Computed values

Cs2KIrH6 [Fm-3m, cubic] by HSE06 (remark: without LO-TO splitting) -> highest Γ-point phonon frequency 1998 1/cm